Calculated properties

r2SCAN predicts that a Zn atom (bonded to 4 O; 2.95 Å from the defect) at an O vacancy holding one H (charge +1; as H on metal; the missing O was bonded to 1 In, 1 Ga and 2 Zn; nearest metals Zn at 1.8 Å, In at 2.2 Å, Zn at 2.3 Å, Zn at 3.0 Å and Ga at 3.1 Å) in amorphous InGaZnO4 (cooled at 3 K/ps) (remark: not checked against measurements; a learned potential made the glass; without the cell's charged background, about 0.2 eV higher per unit of positive charge; with the core hole its sign may differ) has an initial-state Zn 1s core-level binding energy shift relative to the Zn average in the defect-free film of 0.21 eV and a Zn 1s BE shift (initial state only, same atom, defective minus pristine) of 0.00 eV.
PBEsol + a wind-force scattering model gives the exchange of a solute Ti atom with a neighboring Ta vacancy in Ta (space group Im-3m) (jump distance 2.86 Å, fractional displacement (0.5, 0.5, 0.5)) (remark: the same calculation in r2SCAN missed its lab check; its sign is often wrong in transition metals) an electromigration wind-force coefficient K, Z*_wind × ρ, with j parallel to the jump vector (negative = force in the direction of electron flow) of 60 μΩ cm.
PBEsol + dilute-defect thermodynamics gives Al3Ta (space group I4/mmm) (D0_22 structure, 0.2 at.% excess Ta) (remark: the same calculation in r2SCAN missed its lab check on diffusion in compounds) a Q_eff for basal-plane diffusion via Al vacancies at 300 °C, E_f + E_m of 2.31 eV, an E_a = E_f + E_m for diffusion in the ab plane mediated by Al antisite-vacancy pairs at 300 °C, effective value of 10.12 eV, an E_a = E_f + E_m for diffusion in the ab plane mediated by Ta antisite-vacancy pairs at 300 °C, effective value of 2.41 eV, an in-plane (basal) effective diffusion activation energy for interstitial Al at 300 °C, sum of formation and migration energies of 5.50 eV and an in-plane (basal) effective diffusion activation energy for interstitial Ta at 300 °C, sum of formation and migration energies of 6.51 eV.
transition-state theory on r²SCAN+rVV10 predicts that (cyclopentadienyl)tris(dimethylamido)hafnium adsorbed on a full inhibitor layer of benzenethiol (bound by PhSH + NH2* → C6H5S* + NH3; 3.4 per nm²), less one molecule per cell, on amorphous Si3N4 film surface with NH2 and NH site densities of 4.3 and 4.3 nm⁻², respectively (1.16 nm² supercell, gas pressure 10 Pa) (remark: not checked against measurements; one patch of a glass that a learned potential made; the slab has a lower form; with estimated vibrations) has a base-10 logarithm of the equilibrium fractional coverage of the intact adsorbate at 250 °C, without reactions of -7.8.
PBEsol + Landauer transport gives the Σ37 (610)[001] symmetric tilt grain boundary in fcc Cu (remark: the same calculation in r2SCAN missed its lab check) a specific resistance of 0.0928 fΩ m², an average electron reflection coefficient of 9.48 % and a Landauer conductance divided by cross-sectional area of 1.021 ×10¹⁵ S/m².
RPBE//r²SCAN+rVV10 gives the reaction In (second layer) + Ge (top layer) → In (top layer) + Ge (second layer) (direct exchange between the top two layers; the two bonded atoms swap places directly, with no adatom or vacancy to help) on clean germanium-terminated silicon (001) surface, 2×1 (cell cross-section 2.36 nm² parallel to the surface) (remark: not checked against measurements) an energy of the products relative to the reactants of -0.68 eV.
r²SCAN+rVV10 gives the P21/c monoclinic phase of HfO2 with Gd dopants at 6.25% of cation sites and charge-neutralizing O vacancies at 1.56% of sites (lattice-matched to the polar phase's (001) plane under 0% biaxial strain, own minimum-energy orientation, cation disorder from a single Hf30Gd2O63 SQS) an average dynamical charge of Gd, Born (transverse) of 3.93 e, an average dynamical charge of Hf, Born (transverse) of 5.10 e and an average dynamical charge of O, Born (transverse) of -2.56 e.
r²SCAN + dilute-defect thermodynamics predicts that Al on Li's site in Al3Li (space group Pm-3m) (remark: not checked against measurements) has an E_f,eff (low T, stoichiometric composition) of 0.25 eV.